DFT results

According to HSE, Y2Pt4Al3Ge (P-4m2) has a N(E) within ~0.4 eV of EF of 0.338 states/eV per atom. According to GGA-PBEsol, TaPd6Zn (P4/mmm, No. 123) has a N(E) within ~0.4 eV of EF of 0.503 states/eV per atom. According to LDA, a Ga-on-Ge substitution (GaGe) (9-fold site) in Y5Ge6 (Cmmm, No. 65) (8.33% Ga substitution) (remark: doubtful: the cells may differ in a second way, such as a distortion that only some of them made, so their differences needn't come from the stated change) has a N(E) within ~0.4 eV of EF of 0.464 states/eV per atom. At the OFR2 level, a Cu-on-Ni substitution (CuNi) in WCoNi2 (I4/mmm, No. 139) (1-in-18 replacement) shows a N(E) within ~0.4 eV of EF of 0.884 states/eV per atom. At the MS-PBEl level, P substituting for Te (site 1 of 2) in Hf5S2Se6Te2 (P3m1) (1 in 6) shows a N(E) within ~0.4 eV of EF of 0.143 states/eV per atom. At the r²SCAN level, an Ag-on-Pt substitution (AgPt) in FePt2Ni9 (P4/mmm, No. 123) (1-in-8 replacement) shows a N(E) within ~0.4 eV of EF of 0.877 states/eV per atom, a spin polarisation near the Fermi level of -65.17 %, a net spin magnetic moment per cell of 42.2 μB and a maximum local spin moment of 3.193 μB. According to HLE17, a neutral Fe monovacancy (VFe) (next to 6 Fe, 4 Ti and 4 Zr) in ZrTi2Fe3 (P4/mmm, No. 123) (54-atom supercell) (remark: doubtful) has a N(E) within ~0.4 eV of EF of 0.612 states/eV per atom. At the HSEsol level, a neutral Co-on-Si antisite (CoSi) in Sc2CoSi2 (P4/mbm, No. 127) (30-atom supercell) shows a N(E) within ~0.4 eV of EF of 0.362 states/eV per atom, a spin polarisation near the Fermi level of 17.63 %, a net spin magnetic moment per cell of 8.135 μB and a maximum local spin moment of 1.813 μB. At the HSE level, a neutral In monovacancy (VIn) in Mg3Rh2PdIn3 (P-62m, No. 189) (27-atom supercell) shows a N(E) within ~0.4 eV of EF of 0.362 states/eV per atom. According to vdW-DF3-opt1, Zr5NiPt2 (P-4m2, No. 115) has a N(E) within ~0.4 eV of EF of 0.923 states/eV per atom. According to LDA, the neutral O self-interstitial (O_i) in CaMo2O4 (Cmcm, No. 63) (42-atom supercell) has a N(E) within ~0.4 eV of EF of 0.289 states/eV per atom. According to MS-B86bl, MgTaN2 (I41/amd, No. 141) has a N(E) within ~0.4 eV of EF of 0.194 states/eV per atom. At the HSE level, CoCu (P3m1) shows a N(E) within ~0.4 eV of EF of 0.348 states/eV per atom, a spin polarisation near the Fermi level of -36.26 % and a maximum local spin moment of 2.173 μB. At the HSE level, a neutral Hf-on-Cu antisite (HfCu) (12-fold site) in Hf3Cu4Si2 (P-62m, No. 189) (27-atom supercell) shows a N(E) within ~0.4 eV of EF of 0.342 states/eV per atom. According to AM05, Au substituting for Ag in WPd2Ag (P4/mmm) (12.5% Au) has a N(E) within ~0.4 eV of EF of 0.547 states/eV per atom. At the GGA-PBEsol level, a Pt-on-Ni substitution (PtNi) (site 1 of 3) in Ni3Bi2Se2 (C2/m, No. 12) (1-in-12 replacement) shows a N(E) within ~0.4 eV of EF of 0.391 states/eV per atom. At the r2SCAN+rVV10 level, a Ta-on-Pt substitution (TaPt) in sudovikovite (PtSe2) (1-in-18 replacement) shows a N(E) within ~0.4 eV of EF of 0.260 states/eV per atom. According to LDA, WC-type MoN (P-6m2) has a N(E) within ~0.4 eV of EF of 0.564 states/eV per atom. At the r²SCAN level, a neutral H interstitial in Sc5Sn2Sb (I4/mcm) (32-atom cell) shows a N(E) within ~0.4 eV of EF of 1.027 states/eV per atom. At the HSE level, Ni2AuAgSn4 (C2/m) shows a N(E) within ~0.4 eV of EF of 0.341 states/eV per atom. According to GGA-PBEsol, a Fe-on-Nb substitution (FeNb) in L12 NbIr3 (1-in-8 replacement) has a N(E) within ~0.4 eV of EF of 0.532 states/eV per atom, a spin polarisation near the Fermi level of 6.92 %, a net spin magnetic moment per cell of 4.152 μB and a maximum local spin moment of 3.172 μB. According to rev-vdW-DF2, a Ge-on-Te substitution (GeTe) in kotulskite (PdTe) (P63/mmc, No. 194) (1-in-16 replacement) has a N(E) within ~0.4 eV of EF of 0.529 states/eV per atom. At the optB88-vdW level, a neutral Ba-on-Ca antisite (BaCa) in BaCaSb (P4/nmm, No. 129) (24-atom supercell) shows a N(E) within ~0.4 eV of EF of 1.152 states/eV per atom. According to HSE, a neutral Be vacancy (site 2 of 3) in Be12Pd (I4/mmm) (52-atom cell) has a N(E) within ~0.4 eV of EF of 0.127 states/eV per atom.